DFT results

HSE06 on r²SCAN geometries run on a-In–Ga–Zn–O with cation ratio In:Ga:Zn = 1:1:2, O vacancy with one H 4.3 Å away (charge 0; as H on metal; the missing O was bonded to 2 In and 2 Zn; the metals nearest to the vacant site are Zn at 1.9 Å, In at 2.1 Å, Zn at 2.2 Å, Zn at 2.6 Å and Zn at 3.2 Å) (remark: not checked against measurements; a learned potential made the glass; it may ionize in a larger cell; this form is never the stable one in HSE06) finished: standard deviation of the full EPR spectrum due to In, Ga and H hyperfine splittings = 150.0 mT, RMS field spread σ_B of the whole In, Ga and H EPR hyperfine pattern about its center of gravity (largest single-nucleus contribution excluded) = 17.3 mT, PR_spin (fraction of cell, ≈160 atoms) = 0.085
HSE06 on r²SCAN geometries run on non-crystalline In-Ga oxide of metal composition In:Ga = 1:5, O vacancy holding one H (charge 0; as H on metal; the missing O was bonded to 3 Ga; nearest metals Ga at 1.8 Å, Ga at 2.1 Å, Ga at 2.1 Å, In at 3.2 Å and Ga at 3.4 Å) (remark: not checked against measurements; a learned potential made the glass; it may ionize in a larger cell; this form is never the stable one in HSE06) finished: standard deviation of the full EPR spectrum due to In, Ga and H hyperfine splittings = 81.7 mT, RMS field spread σ_B of the whole In, Ga and H EPR hyperfine pattern about its center of gravity (largest single-nucleus contribution excluded) = 21.9 mT, PR_spin (fraction of cell, ≈180 atoms) = 0.039